Computed values

| Compound | System | Theory | Remark | Bader charge of the attacked Zr [e] | Bader charge of the leaving O [e] | Bader charge of the molecule's N [e] | Bader charge of the transferred H [e] |
|---|---|---|---|---|---|---|---|
| a-ZrO₂ | reaction Zr-O + NH3 → Zr-NH2 + H-O of one molecule with one Zr-O bond, product of attack at the Zr of one ZrO7 unit, on a typical 2.02 Å bond whose leaving O was shared by 3 Zr at 107° and 145° to it | r2SCAN+rVV10 | a learned potential made the glass; other bonds change too; the attacked bond doesn't fully break | 2.63 | -1.28 | -1.40 | 0.64 |